DFT results

Compound; Symmetry; Functional; Result
Cu4SeTe5; Pmmn, No. 59; r2SCAN; "Cu 3d contribution to N(EF) in states per eV per Cu atom 0.33; Te 5s contribution to N(EF) in states per eV per Te atom 0.018; Te 5p contribution to N(EF) in states per eV per Te atom 0.71; Se 4p contribution to N(EF) in states per eV per Se atom 0.62"
InSr5Zn4; P4/mmm, No. 123; r2SCAN; "Sr 4d contribution to N(EF) in states per eV per Sr atom 0.73; Zn 3d contribution to N(EF) in states per eV per Zn atom 0.005; In 5s contribution to N(EF) in states per eV per In atom 0.049; In 5p contribution to N(EF) in states per eV per In atom 0.73"